Computed values

w-aluminum nitride, titanium–zinc defect pair (Ti_Al–Zn_Al), charge +1, spin 1/2, about Cs symmetry, nucleus: Al with 4 N at 1.87 to 1.90 Å, 1.9 Å from the atom with the most spin, mean of 2 alike by DD-PBE0 on HSE06 geometries -> quadrupole coupling eQVzz/h of ²⁷Al 4.80 MHz, net spin on the atom (in its Voronoi cell) -0.003 electrons
theta-aluminium oxide, nitrogen–vacancy defect pair (N_O–V_Al), charge +1, spin 1/2, on the Al site with 4 O at a mean 1.77 Å and the O site with 3 Al at a mean 1.83 Å, about C1 symmetry, nucleus: Al with 6 O at 1.83 to 2.07 Å, 3.12 Å from the atom with the most spin by HSE06 -> quadrupole coupling eQVzz/h of ²⁷Al 7.91 MHz, field-gradient asymmetry η 0.46, net spin on the atom (in its Voronoi cell) 0.010 electrons, net s spin on the atom (in its PAW sphere) 0.002 electrons, net p spin on the atom (in its PAW sphere) 0.004 electrons, net d spin on the atom (in its PAW sphere) 0.002 electrons
rutile GeO2 in P42/mnm, Al on Ge's site next to Ga on Ge's site, charge 0, spin 1, about Cs symmetry, nucleus: Al with 6 O at 1.84 to 2.00 Å, part of the defect, 2.0 Å from the atom with the most spin by DD-PBE0 on HSE06 geometries -> quadrupole coupling eQVzz/h of ²⁷Al -4.67 MHz, net spin on the atom (in its Voronoi cell) -0.007 electrons